Formula; Symmetry; Case; Method; Remark; Result
BaCdPF; P4/nmm; (100) surface, 4.3 Å film; GGA-PBEsol; -; ionization energy 3.76 eV
InGaS₂; R3m; -; rSCAN; doubtful: it includes the strain energy of another functional's geometry; energy of formation -0.72 eV/atom
AuAg₂(0001) slab; P-3m1; 14.5 Å film; r²SCAN; -; work function 4.56 eV
HgGeBr6; -; sheet; r²SCAN; -; electron affinity 5.32 eV